Computed values

We ran r2SCAN+rVV10 on trigonal AsP (P3m1) and found that its electronic density of states at the Fermi level N(E$_{F}$) is 0.071 per eV per atom. When Ca3MgIn12 (P4/mmm) is calculated with r2SCAN, the electronic density of states at the Fermi level N(E$_{F}$) is 0.39 per eV per atom. When orthorhombic Pd$_{5}$PtTi$_{6}$ (Cmmm) is calculated with r2SCAN, the electronic density of states at the Fermi level N(E$_{F}$) is 0.78 per eV per atom. We ran r2SCAN on Hf4NbIn3 (P4/mmm) and found that its electronic density of states at the Fermi level N(E$_{F}$) is 0.55 per eV per atom. We ran r2SCAN on tetragonal BiMg$_{3}$ (I4/mmm) and found that its electronic density of states at the Fermi level N(E$_{F}$) is 0.36 per eV per atom. When orthorhombic Cd$_{2}$Eu$_{5}$FSb$_{5}$ (Cmcm) is calculated with r2SCAN+rVV10, the electronic density of states at the Fermi level N(E$_{F}$) is 0.33 per eV per atom. We ran r2SCAN on tetragonal Al$_{3}$Ir$_{2}$Pd (P4/mmm) and found that its electronic density of states at the Fermi level N(E$_{F}$) is 0.17 per eV per atom. We ran r2SCAN+rVV10 on ZnC (P63/mmc) and found that its electronic density of states at the Fermi level N(E$_{F}$) is 0.14 per eV per atom. We ran r2SCAN on hexagonal Co$_{12}$Ho$_{2}$P$_{7}$ (P-6) and found that its electronic density of states at the Fermi level N(E$_{F}$) is 0.40 per eV per atom. When trigonal As$_{3}$Hf$_{4}$P (P-3m1) is calculated with r2SCAN, the electronic density of states at the Fermi level N(E$_{F}$) is 0.26 per eV per atom. We ran r2SCAN on orthorhombic CuSc$_{2}$Tm (Pnma) and found that its electronic density of states at the Fermi level N(E$_{F}$) is 0.79 per eV per atom. We ran r2SCAN+U+rVV10 on orthorhombic F$_{2}$I$_{2}$Ni (Cmmm) and found that its electronic density of states at the Fermi level N(E$_{F}$) is 0.57 per eV per atom. We ran r2SCAN on hexagonal Cu$_{2}$V (P6/mmm) and found that its electronic density of states at the Fermi level N(E$_{F}$) is 0.28 per eV per atom. We ran r2SCAN on cubic GaLa (Pm-3m) and found that its electronic density of states at the Fermi level N(E$_{F}$) is 0.41 per eV per atom. When Ti6Si2B (P-62m) is calculated with r2SCAN, the electronic density of states at the Fermi level N(E$_{F}$) is 0.52 per eV per atom. We ran r2SCAN on monoclinic Ni$_{4}$Pd$_{2}$Pt$_{3}$ (C2/m) and found that its electronic density of states at the Fermi level N(E$_{F}$) is 1.12 per eV per atom. We ran r2SCAN on tetragonal Al$_{2}$CaGa$_{2}$ (I4/mmm) and found that its electronic density of states at the Fermi level N(E$_{F}$) is 0.31 per eV per atom. We ran r2SCAN+rVV10 on orthorhombic BiHg$_{2}$K$_{2}$ (Immm) and found that its electronic density of states at the Fermi level N(E$_{F}$) is 0.27 per eV per atom. We ran r2SCAN on tetragonal Mg$_{2}$RuSc$_{2}$ (I4/mmm) and found that its electronic density of states at the Fermi level N(E$_{F}$) is 0.45 per eV per atom. We ran r2SCAN on tetragonal AlIn$_{4}$Mg$_{5}$ (P4/mmm) and found that its electronic density of states at the Fermi level N(E$_{F}$) is 0.38 per eV per atom. We ran r2SCAN on Y3Pd2In (P4/mmm) and found that its electronic density of states at the Fermi level N(E$_{F}$) is 0.57 per eV per atom. We ran r2SCAN on VMoCoPt (Pmmm) and found that its electronic density of states at the Fermi level N(E$_{F}$) is 0.55 per eV per atom. When YPd2Au (P4/mmm) is calculated with r2SCAN, the electronic density of states at the Fermi level N(E$_{F}$) is 0.18 per eV per atom. We ran r2SCAN on Ca4HgCdPb2 (R-3m) and found that its electronic density of states at the Fermi level N(E$_{F}$) is 0.12 per eV per atom.